compound  symmetry  case  theory  remark  result
Al₂O₃ on arsenic-terminated (001) GaAs  -  O atom (bonded to 2 Al at 1.69 to 1.72 Å with an angle of 122°; 3.7 Å into the amorphous Al2O3 from the interface) in a stack  PBEsol ΔSCF on HSE06 geometries  atoms' shifts narrowly missed their lab check; one small model of the interface  ΔEB(O 1s) referenced to the average line position inside the a-Al₂O₃ layer -1.70 eV; initial-state contribution to the O 1s core-level shift relative to the mean line inside the amorphous Al₂O₃ -1.58 eV; final-state contribution to the O 1s core-level shift relative to the mean line inside the amorphous Al₂O₃ -0.12 eV
W(110)–monoclinic HfO₂(010)–W(110) junction with O added at an areal density of 5.6 nm⁻²  -  O atom (bonded to 1 Al at 1.87 Å, 2 Hf at 2.06 to 2.15 Å and 1 W at 2.59 Å; bonded to the added Al; 1.7 Å into the monoclinic HfO2(010) from the electrode's outer plane) at Al on W's site (in the electrode's outer plane) in a stack  r2SCAN ΔSCF  atoms' shifts narrowly missed their lab check; one small model of the interface; the shift's zero is unsure by a few tenths of an eV  O 1s core-level binding-energy shift ΔEB from the mean peak position 3 to 5.5 Å from the metal in monoclinic HfO₂(010) with the defect absent -0.25 eV
bare monoclinic HfO2(-111)  -  O atom (bonded to C, and to Hf of the surface) of intact adsorbed hexafluoroacetylacetone (enol), coverage 0.76 per nm²  HSE06 ΔSCF on r2SCAN+rVV10 geometries  not checked against measurements; at best metastable, as a reacted form is lower  core-level O 1s binding-energy shift (relative to O bonded to C in gaseous Hhfac) -2.13 eV
amorphous indium zinc oxide with an atomic In:Zn ratio of 5:1  -  O atom (neighbours In at 2.14 Å (which has 6 O), In at 2.20 Å (5 O), In at 2.21 Å (6 O), In at 2.23 Å (6 O); 3.87 Å from the defect) at interstitial H (charge -1; as H on metal; nearest metals In at 1.9 Å, In at 2.0 Å, In at 2.7 Å, In at 2.9 Å and In at 3.4 Å)  r2SCAN ΔSCF  not checked against measurements; a learned potential made the glass; usually not the lowest form at this charge; includes a lasting rearrangement of the glass; without the cell's charged background, about 0.2 eV higher per unit of positive charge  O 1s core-level binding energy shift relative to the O average in the defect-free film -0.06 eV
amorphous indium gallium zinc oxide with an atomic ratio of In:Ga:Zn = 2:1:3  -  O atom (neighbours Ga at 2.01 Å (which has 4 O), Ga at 2.01 Å (4 O), Zn at 2.06 Å (4 O), Zn at 2.14 Å (4 O); 2.21 Å from the defect) at an O vacancy (charge +2; the missing O was bonded to 1 In, 1 Ga and 2 Zn; nearest metals Zn at 2.1 Å, Zn at 2.2 Å, In at 2.4 Å, Ga at 2.5 Å and In at 3.0 Å)  LAK ΔSCF on r2SCAN geometries  not checked against measurements; a learned potential made the glass; without the cell's charged background, about 0.2 eV higher per unit of positive charge  O 1s core-level binding energy shift relative to the O average in the defect-free film 1.22 eV
amorphous gallium zinc oxide with an atomic Ga:Zn ratio of 1:1  -  O atom (of those within 4 Å) whose 1s level changes most at an O vacancy holding one H (charge -1; with two electrons trapped on metals)  HSE06 ΔSCF on r2SCAN geometries  not checked against measurements; a learned potential made the glass; without the cell's charged background, about 0.2 eV higher per unit of positive charge; most sites are probably less stable than at charge +1  O 1s BE shift vs. the defect-free film's O mean (average of 6 sites) -0.55 eV; O 1s chemical shift with respect to the average O 1s binding energy in the defect-free film, lowest of 6 sites -1.26 eV; maximum ΔEB(O 1s) over 6 sites, referenced to the mean for O in the defect-free film 0.34 eV
adsorbate-free Rh (111) facet  -  O atom (bonded to H and C, and to Rh of the surface) of intact adsorbed iPrOH, coverage 1.01 per nm²  RPBE ΔSCF on r2SCAN+rVV10 geometries  not checked against measurements  core-level O 1s binding-energy shift (relative to O bonded to H and C in gaseous iPrOH, after adding the adsorbate-free surface's work function) -0.87 eV
amorphous indium gallium zinc oxide with an atomic ratio of In:Ga:Zn = 1:3:6  -  O atom (neighbours Zn at 1.90 Å (which has 4 O), Zn at 1.91 Å (4 O), In at 2.00 Å (4 O); 3.73 Å from the defect) at an O vacancy (charge +2; the missing O was bonded to 1 Ga and 2 Zn; nearest metals Ga at 1.8 Å, Zn at 2.6 Å, Zn at 3.0 Å, Zn at 3.3 Å and Zn at 3.5 Å)  LAK ΔSCF on r2SCAN geometries  not checked against measurements; a learned potential made the glass; includes a lasting rearrangement of the glass; without the cell's charged background, about 0.2 eV higher per unit of positive charge  O 1s core-level binding energy shift relative to the O average in the defect-free film -0.54 eV
amorphous Al₂O₃ with an amorphous ZrO₂ overlayer  -  O atom (bonded to 3 Al at 1.75 to 1.93 Å; 1.2 Å from the defect's centre; 3.2 Å into the amorphous Al2O3 from the interface) at an O vacancy (charge +2; 3.1 Å into the amorphous Al2O3 from the interface) in a stack  r2SCAN ΔSCF on HSE06 geometries  atoms' shifts narrowly missed their lab check; one small model of the interface; includes a wider rearrangement of the stack; atoms move off their sites; the defect has rebonded away from its first site  O 1s core-level shift (CLS) referenced to the same atom in the defect-free cell 1.23 eV
amorphous In-Ga-Zn oxide (In:Ga:Zn = 5:1:3)  -  O atom (neighbours Ga at 1.89 Å (which has 4 O), Zn at 2.02 Å (4 O), In at 2.24 Å (6 O), In at 2.35 Å (5 O); 3.54 Å from the defect) at an O vacancy holding one H (charge +1; as H on metal; the missing O was bonded to 3 In and 1 Zn; nearest metals Zn at 1.6 Å, In at 2.1 Å, In at 2.6 Å, Zn at 3.0 Å and In at 3.0 Å)  LAK ΔSCF on r2SCAN geometries  not checked against measurements; a learned potential made the glass; without the cell's charged background, about 0.2 eV higher per unit of positive charge  O 1s core-level binding energy shift relative to the O average in the defect-free film 0.10 eV
SiO2 on Si(001) under 1.5% biaxial tension  -  O atom (bonded to 2 Si at 1.63 Å with an angle of 151°; 6.0 Å from the defect's centre; 5.0 Å into the amorphous SiO2 from the interface) at interstitial H (charge +1; 4.7 Å into the amorphous SiO2 from the interface) in a stack  r2SCAN ΔSCF on HSE06 geometries  atoms' shifts narrowly missed their lab check; one small model of the interface  O 1s core-level shift (CLS) referenced to the same atom in the defect-free cell 0.46 eV
low-density a-InGaZnO₄ (ρ = 4.75 g/cm³)  -  O atom (of a hydroxyl; neighbours Zn at 2.00 Å (which has 3 O), Zn at 2.04 Å (5 O); H at 0.968 Å; 0.97 Å from the defect) at interstitial H (charge -1; as a hydroxyl; nearest metals Zn at 2.5 Å, Zn at 2.5 Å, Zn at 3.2 Å, Ga at 3.6 Å and In at 3.6 Å)  r2SCAN ΔSCF  a learned potential made the glass; metals trap two of the electrons, and in HSE06 such forms are almost never as stable as charge +1; without the cell's charged background, about 0.2 eV higher per unit of positive charge  O 1s core-level binding energy shift relative to the O average in the defect-free film 0.28 eV
1L MoS₂ covered by amorphous Al₂O₃  -  O atom (bonded to 1 H at 0.95 Å and 2 Al at 1.77 to 1.98 Å; 3.0 Å from the defect's centre; 2.2 Å into the amorphous Al2O3 from the interface) at an O dangling bond (backed by one Al) with F in place of the O (charge 0; 0.8 Å into the amorphous Al2O3 from the interface) in a stack  HSE06 ΔSCF on HSE06+D3(BJ) geometries  atoms' shifts narrowly missed their lab check; one small model of the interface  O 1s core-level shift with respect to the mean binding energy in the interior of a-Al₂O₃ without the defect 1.59 eV
adsorbate-free W (110) facet  -  O atom (bonded to H and C, and to W of the surface) of intact adsorbed BuOH, coverage 0.88 per nm²  PBEsol ΔSCF on r2SCAN+rVV10 geometries  not checked against measurements  core-level O 1s binding-energy shift (relative to O bonded to H and C in gaseous BuOH, after adding the adsorbate-free surface's work function) -0.25 eV
bare cubic TaN(100), distorted  -  O atom (bonded to C, and to Ta of the surface; O-C 1.28 Å, O-surface Ta 2.10 Å; one of 2 alike) of intact adsorbed Mo(CO)6, coverage 0.65 per nm²  RPBE ΔSCF on r2SCAN+rVV10 geometries  not checked against measurements; the thin slab distorts; the surface is metastable, as it has a lower form; the slab is probably too thin, so it may be 0.4 eV off  shift in oxygen 1s binding energy, referred to the vacuum level by adding the adsorbate-free surface's work function, from that of oxygen bonded to carbon in molybdenum hexacarbonyl vapor -4.79 eV
α-cristobalite SiO₂ (101) with silanol number αOH = 4.9 nm⁻² (single silanols)  -  O atom (in C4H15HfN2O3Si; bonded to H and Hf; one of 2 alike) of the adsorbed product of the step Hf-O-H* + SiH(NMe2)3 → Hf-O-SiH(NMe2)2* + HNMe2 (earlier: HfCl4 binds at O-H and loses Cl as HCl, then H2O replaces the grafted group's Cl with OH, releasing HCl (three times)), coverage 0.61 per nm²  r2SCAN ΔSCF on r2SCAN+rVV10 geometries  not checked against measurements; the product may have lower forms  O 1s core-level shift with respect to O bound to 2 H atoms in gaseous H₂O -2.31 eV; ΔBE_initial(O 1s) vs. O bonded to 2 H in H₂O(g) 0.20 eV; screening contribution to the O 1s binding energy shift with respect to O bound to 2 H atoms in gaseous H₂O -2.51 eV
amorphous In-Ga-Zn oxide (In:Ga:Zn = 2:1:2)  -  O atom (neighbours Ga at 1.80 Å (which has 4 O), Ga at 1.89 Å (3 O), Zn at 1.95 Å (5 O); 3.0 Å from the defect) at an O vacancy holding one H (charge -1; as H on metal; the missing O was bonded to 1 In, 1 Ga and 2 Zn; nearest metals Ga at 1.5 Å, In at 1.9 Å, Zn at 2.2 Å, In at 3.0 Å and In at 3.6 Å)  HSE06 ΔSCF on r2SCAN geometries  not checked against measurements; a learned potential made the glass; metals trap two of the electrons, and in HSE06 such forms are almost never as stable as charge +1; without the cell's charged background, about 0.2 eV higher per unit of positive charge  O 1s core-level binding energy shift relative to the O average in the defect-free film -0.12 eV
HZO  Pc  Zn_Hf center, polar orthorhombic phase, Hf and Zr in alternate (001) planes, charge -2, atom: O with 1 Zn at 2.10 Å, 2 Zr at 2.13 to 2.22 Å and 1 Hf at 2.21 Å, 2.1 Å from the defect  HSE06 ΔSCF on r2SCAN geometries  such values missed their lab check  O 1s binding energy shift with respect to the corresponding site in the pristine bulk -0.72 eV; O 1s BE shift referenced to the mean over O sites in the pristine host -0.49 eV
monoclinic ZrO2  P21/c  vanadium (V, which isn't a vacancy) on Zr's site, charge +1, atom: O with 1 V at 1.73 Å and 2 Zr at 2.33 to 2.34 Å, 1.7 Å from the defect  HSE06 ΔSCF on r2SCAN geometries  such values missed their lab check  O 1s binding energy shift with respect to the corresponding site in the pristine bulk 1.07 eV; O 1s BE shift referenced to the mean over O sites in the pristine host 0.82 eV
amorphous indium gallium oxide with an atomic In:Ga ratio of 1:2  -  O atom (neighbours Ga at 1.83 Å (which has 4 O), In at 2.07 Å (4 O), In at 2.13 Å (6 O)), defect-free, quenched sample 1  HSE06 ΔSCF on r2SCAN geometries  not checked against measurements; a learned potential made the glass  O 1s core-level binding energy shift relative to the O average in the defect-free film 0.32 eV
Ir(111)-(2×2)-O (θ = 1/4, fcc sites)  -  O atom (bonded to O, and to Ir of the surface) of intact adsorbed O3, coverage 0.98 per nm²  RPBE ΔSCF on r2SCAN+rVV10 geometries  not checked against measurements; at best metastable, as a reacted form is lower  O 1s binding energy plus the adsorbate-free surface's work function, minus the same level's binding energy for O bonded to O in gas-phase O₃ -5.35 eV
amorphous indium gallium zinc oxide with an atomic ratio of In:Ga:Zn = 3:1:2  -  O atom (neighbours Ga at 1.87 Å (which has 5 O), Zn at 1.97 Å (4 O), In at 2.07 Å (6 O), Zn at 2.32 Å (4 O); 3.83 Å from the defect) at interstitial H (charge -1; as H on metal; nearest metals Zn at 1.7 Å, Zn at 1.7 Å, In at 3.0 Å, In at 3.2 Å and Ga at 3.3 Å)  HSE06 ΔSCF on r2SCAN geometries  not checked against measurements; a learned potential made the glass; the structure isn't a minimum in HSE06; usually not the lowest form at this charge; includes a lasting rearrangement of the glass; without the cell's charged background, about 0.2 eV higher per unit of positive charge  O 1s core-level binding energy shift relative to the O average in the defect-free film 0.11 eV
amorphous indium gallium zinc oxide with an atomic ratio of In:Ga:Zn = 2:1:1  -  O atom (neighbours Zn at 1.92 Å (which has 4 O), In at 2.03 Å (6 O), In at 2.13 Å (6 O); 3.4 Å from the defect) at an O vacancy (charge 0; the missing O was bonded to 2 In and 2 Zn; nearest metals In at 1.3 Å, In at 1.8 Å, Zn at 2.3 Å, Zn at 2.7 Å and Ga at 3.5 Å)  r2SCAN ΔSCF  not checked against measurements; a learned potential made the glass; includes a lasting rearrangement of the glass  O 1s core-level binding energy shift relative to the O average in the defect-free film -0.72 eV
amorphous indium zinc oxide with an atomic In:Zn ratio of 1:2  -  O atom (neighbours Zn at 1.97 Å (which has 4 O), Zn at 1.98 Å (4 O), Zn at 2.00 Å (4 O), Zn at 2.02 Å (4 O)), defect-free, quenched sample 1  LAK ΔSCF on r2SCAN geometries  not checked against measurements; a learned potential made the glass  O 1s core-level binding energy shift relative to the O average in the defect-free film 0.48 eV
amorphous indium zinc oxide with an atomic In:Zn ratio of 1:5  -  O atom (neighbours Zn at 1.90 Å (which has 4 O), Zn at 1.93 Å (4 O), In at 2.04 Å (4 O); 2.77 Å from the defect) at an O vacancy holding two H (charge 0; as two H on metals; the missing O was bonded to 3 In; nearest metals In at 2.0 Å, In at 2.3 Å, In at 2.8 Å, Zn at 3.5 Å and Zn at 3.6 Å)  HSE06 ΔSCF on r2SCAN geometries  not checked against measurements; a learned potential made the glass  O 1s core-level binding energy shift relative to the O average in the defect-free film -0.27 eV
amorphous HfO2 on amorphous InGa3Zn2O8  -  O atom (bonded to 2 Ga at 1.93 to 2.00 Å, 1 Zn at 1.97 Å and 1 In at 2.36 Å; 2.4 Å from the defect's centre; 4.7 Å into the amorphous InGa3Zn2O8 from the interface) at an O vacancy (charge 0; 4.1 Å into the amorphous InGa3Zn2O8 from the interface) in a stack  HSE06 ΔSCF  atoms' shifts narrowly missed their lab check; one small model of the interface; includes a wider rearrangement of the stack  O 1s core-level shift with respect to the mean binding energy in the interior of a-InGa₃Zn₂O₈ without the defect 0.37 eV
Al-doped HfO2/SiO2 on Si(001)  -  O atom (bonded to 1 Si at 1.61 Å and 1 Al at 1.70 Å with an angle of 147°; 0.8 Å into the amorphous SiO2 from the SiO2/HfO2 interface nearest the channel's upper face) in a stack  HSE06 ΔSCF  atoms' shifts narrowly missed their lab check; one small model of the interface  shift in oxygen 1s binding energy from the average for atoms inside the amorphous SiO₂ layer atop the channel -0.48 eV
amorphous SiO₂ with an amorphous Al₂O₃ overlayer  -  O atom (bonded to 2 Al at 1.69 to 1.70 Å with an angle of 129°; 1.2 Å into the amorphous Al2O3 from the interface) in a stack  PBEsol ΔSCF on HSE06 geometries  atoms' shifts narrowly missed their lab check; one small model of the interface  ΔEB(O 1s) referenced to the average line position inside the a-Al₂O₃ layer -1.05 eV; initial-state contribution to the O 1s core-level shift relative to the mean line inside the amorphous Al₂O₃ -1.04 eV; final-state contribution to the O 1s core-level shift relative to the mean line inside the amorphous Al₂O₃ -0.01 eV
SiO2 on the polar faces of GaN  -  O atom (bonded to 1 Si at 1.56 Å and 1 Ga at 1.78 Å with an angle of 143°; 5.1 Å from the defect's centre; 1.7 Å into the amorphous SiO2 from the interface at the N face (000-1) of GaN) at interstitial H (charge -1; 3.7 Å into the amorphous SiO2 from the interface at the N face (000-1) of GaN) in a stack  HSE06 ΔSCF  atoms' shifts narrowly missed their lab check; one small model of the interface  O 1s core-level shift (CLS) referenced to the same atom in the defect-free cell -0.36 eV
HfO₂/SiO₂ on (001) Si₀.₇₅Ge₀.₂₅ coherently strained to silicon  -  O atom (bonded to 2 Si at 1.60 to 1.68 Å with an angle of 147°; 2.6 Å from the defect's centre; at the Si0.75Ge0.25/SiO2 interface at the channel's upper face) at interstitial H (charge +1; 0.9 Å into the Si0.75Ge0.25 from the Si0.75Ge0.25/SiO2 interface at the channel's upper face) in a stack  PBEsol ΔSCF on HSE06 geometries  atoms' shifts narrowly missed their lab check; one small model of the interface; the alloy is an ordered stand-in; a final state kept from drawing electrons into an empty level  O 1s core-electron binding energy (CEBE) minus its mean inside the amorphous SiO₂ on the channel's top face without the defect -0.15 eV; initial-state part of the O 1s shift (relative to the mean line inside the amorphous SiO2 on the channel's upper face without the defect) 0.86 eV; final-state (screening) part of the O 1s shift (relative to the mean line inside the amorphous SiO2 on the channel's upper face without the defect) -1.01 eV
β-gallium oxide  -  (V_O + C_O) complex, charge 0, on the Ga site with 4 O at 1.84 to 1.87 Å, the O site with 3 Ga at 1.84 to 1.94 Å and the O site with 4 Ga at 1.87 to 2.07 Å, atom: O with 4 Ga at 1.82 to 2.23 Å, 2.7 Å from the defect  r2SCAN ΔSCF  such values missed their lab check  O 1s binding energy shift with respect to the corresponding site in the pristine bulk -0.83 eV; O 1s BE shift referenced to the mean over O sites in the pristine host -0.73 eV; initial-state contribution to the O 1s core-level shift relative to the same site in the perfect crystal -0.78 eV; core-hole screening component of the oxygen 1s XPS chemical shift vs. the same crystallographic site in the defect-free crystal -0.05 eV
m-HfO₂(001) on a-SiO₂  -  O atom (bonded to 1 Si at 1.67 Å and 2 Hf at 2.12 to 2.32 Å; 3.0 Å from the defect's centre; 0.5 Å into the monoclinic HfO2 from the interface) at an O vacancy (charge 0; 1.8 Å into the monoclinic HfO2 from the interface) in a stack  PBEsol ΔSCF on HSE06 geometries  atoms' shifts narrowly missed their lab check; one small model of the interface  EB(O 1s) − mean EB(O 1s, interior of defect-free monoclinic HfO₂) 0.89 eV; initial-state O 1s binding-energy shift with respect to the mean peak position inside the monoclinic HfO₂ without the defect 0.39 eV; final-state contribution to the O 1s core-level shift relative to the average line inside defect-free monoclinic HfO₂ 0.50 eV